Computed values

compound & case & functional & remark & result \\
\hline
low-density amorphous InGaZnO₄ (5.53 g/cm³) & In atom (neighbours O at 2.04, 2.15, 2.22 and 2.35 Å; H at 1.72 Å; nearest metal Ga at 3.29 Å; 1.72 Å from the defect) at interstitial H (charge -1; as H on metal; nearest metals In at 1.7 Å, Zn at 2.7 Å, In at 2.7 Å, Zn at 3.9 Å and Ga at 3.9 Å) & DFT-r2SCAN & such values missed their lab check, which had only other elements; a learned potential made the glass; usually not the lowest form at this charge; includes a lasting rearrangement of the glass & C_Q(¹¹⁵In) -486 MHz; ηQ 0.09 \\
amorphous mixed oxide of indium, gallium and zinc in the atomic proportions 5:1:3 & In atom (bonded to 6 O; 3.20 Å from the defect) at an O vacancy holding one H (charge +1; as H on metal; the missing O was bonded to 2 In, 1 Ga and 1 Zn; nearest metals Ga at 2.0 Å, In at 2.3 Å, In at 2.5 Å, Zn at 2.5 Å and In at 3.4 Å) & DFT-r2SCAN & such values missed their lab check, which had only other elements; a learned potential made the glass; the sign means little, as η is near 1 & C_Q(¹¹⁵In) -90 MHz; ηQ 0.91 \\
amorphous mixed oxide of indium, gallium and zinc in the atomic proportions 4:2:3 & In atom (bonded to 5 O; 3.22 Å from the defect) at interstitial H (charge -1; as a hydroxyl; nearest metals In at 2.6 Å, In at 2.7 Å, In at 3.0 Å, Zn at 3.0 Å and In at 3.2 Å) & LAK on r²SCAN geometries & such values missed their lab check, which had only other elements; a learned potential made the glass; metals trap two of the electrons, and in HSE06 such forms are almost never as stable as charge +1 & C_Q(¹¹⁵In) -168 MHz \\
amorphous mixed oxide of indium, gallium and zinc in the atomic proportions 2:1:1 & In atom (bonded to 5 O at 2.05 to 2.29 Å), quenched structure 6, no defects & r²SCAN with semicore states & such values missed their lab check, which had only other elements; a learned potential made the glass; the sign means little, as η is near 1 & C_Q(¹¹⁵In) 265 MHz \\
amorphous indium-zinc oxide (5:1 In:Zn) & In atom (bonded to 5 O at 2.00 to 2.24 Å), quenched structure 2, no defects & LAK on r²SCAN geometries & such values missed their lab check, which had only other elements; a learned potential made the glass & C_Q(¹¹⁵In) -214 MHz \\
amorphous mixed oxide of indium, gallium and zinc in the atomic proportions 4:1:1 & In atom (bonded to 6 O; 2.92 Å from the defect) at an O vacancy holding one H (charge -1; as H on metal; the missing O was bonded to 3 In and 1 Zn; nearest metals Ga at 1.7 Å, In at 1.7 Å, In at 2.5 Å, In at 2.9 Å and Zn at 3.2 Å) & DFT-r2SCAN & such values missed their lab check, which had only other elements; a learned potential made the glass; metals trap two of the electrons, and in HSE06 such forms are almost never as stable as charge +1 & C_Q(¹¹⁵In) 85 MHz; ηQ 0.87 \\
amorphous mixed oxide of indium, gallium and zinc in the atomic proportions 5:1:6 & In atom (bonded to 4 O; 3.74 Å from the defect) at an O vacancy (charge +2; the missing O was bonded to 2 In and 2 Zn; nearest metals Zn at 1.9 Å, In at 2.2 Å, In at 2.3 Å, Zn at 2.6 Å and Ga at 3.2 Å) & HSE06 on r²SCAN geometries & such values missed their lab check, which had only other elements; a learned potential made the glass & C_Q(¹¹⁵In) 203 MHz \\
glassy In₂O₃ & In atom (bonded to 6 O at 2.08 to 2.28 Å), quenched structure 2, no defects & r²SCAN with semicore states & such values missed their lab check, which had only other elements; a learned potential made the glass & C_Q(¹¹⁵In) 206 MHz \\
amorphous mixed oxide of indium, gallium and zinc in the atomic proportions 3:1:2 & In atom (bonded to 6 O; 3.56 Å from the defect) at an O vacancy (charge +2; the missing O was bonded to 3 In and 1 Ga; nearest metals Ga at 2.2 Å, In at 2.3 Å, In at 2.4 Å, In at 2.5 Å and Zn at 3.2 Å) & LAK on r²SCAN geometries & such values missed their lab check, which had only other elements; a learned potential made the glass & C_Q(¹¹⁵In) 190 MHz \\
amorphous In-Ga oxide (In:Ga = 2:1) & In atom (bonded to 5 O; to 6 O without the defect; 2.17 Å from the defect) at an O vacancy (charge 0; the missing O was bonded to 4 In; nearest metals In at 1.9 Å, In at 2.1 Å, In at 2.2 Å, In at 2.6 Å and In at 3.6 Å) & HSE06 on r²SCAN geometries & such values missed their lab check, which had only other elements; a learned potential made the glass; it may ionize in a larger cell & C_Q(¹¹⁵In) 278 MHz \\